DFT results

Calculations on an O vacancy with added N near the interface of amorphous SiO2 on amorphous InGaZnO4 (3.3 Å into the amorphous InGaZnO4 from interface 1) with TASK (remark: one site in one model; the passivant doesn't stay bonded at the defect; includes a wider rearrangement of the stack; an unsure charge correction; the same calculation in HSE06 missed its lab check) yield a +5/-1 trap level above the valence band edge of amorphous InGaZnO4 of 1.41 eV.